Simulation summary

1. Tl3ErV2O8 (P-3m1, no. 164): r²SCAN+SOC (remark: doubtful) orientationally averaged effective hole mass (harmonic average) 1.161 m₀